Computed values

According to rev-vdW-DF2, the dissociation step *CH3CO → *CH3 + *CO on the (0001) facet of Ru has a C···C distance in the TS, breaking bond of 1.91 Å, a TS imaginary mode frequency with a frozen slab (absolute value) of 444 cm-1, a net Bader charge of the adsorbate at the transition state of -0.61 e and a zero-point energy contribution to the forward activation barrier of -0.09 eV.